At the PBEsol level, ZnZr₂C (space group P6₃/mmc, hexagonal) shows a net magnetization of 0.00 μB/atom.